Calculated properties

When ScTaB₄ in Immm is calculated with DFT-r2SCAN, the formation energy is -0.9 eV per atom.

When AuGaTe₂ in Ibam is calculated with DFT-r2SCAN, the formation energy is -0.3 eV per atom.

We ran HSE06+D3 on MgMo2(OH)Te4Br in P3m1 and found that its formation energy is -0.9 eV per atom.

When CoAs₂ in P2₁/c is calculated with DFT-r2SCAN, the formation energy is -0.3 eV per atom. In experiments on it, the formation enthalpy is -92.1 kJ/mol, or -0.318 eV/atom.

When AlCl₃ in I4₁32 is calculated with DFT-r2SCAN, the formation energy is -1.8 eV per atom. Experiment gives AlCl3 (monoclinic, C2/m) a formation enthalpy of -704 kJ/mol (298.15 K).

We ran DFT-r2SCAN on Tl2AlHf(AsO4)3 in P213 and found that its formation energy is -2.0 eV per atom.

When BeAlB in F-43m is calculated with DFT-HSE06, the formation energy is -0.1 eV per atom.

We ran DFT-r2SCAN on Sc₃Ti₅C₈ in R-3m and found that its formation energy is -0.7 eV per atom.